GaIn₄P₅ in #44 / HSE06@PBE / calculated direct gap Eg,dir 1.476 eV; vs measured: Ga0.2In0.8P (alloy, F-43m): band gap 1.54 eV (single crystal, 300 K, direct, absorption)